Calculated properties

1. In₃GaSb₄Se₄Te₈ [Pm]: r2SCAN+D3(BJ) (remark: doubtful: the cell and its end members may not have kept one structure) ΔH_mix relative to InSbSeTe₂ (R3m) and GaSbSeTe₂ (R3m) 10.22 meV/atom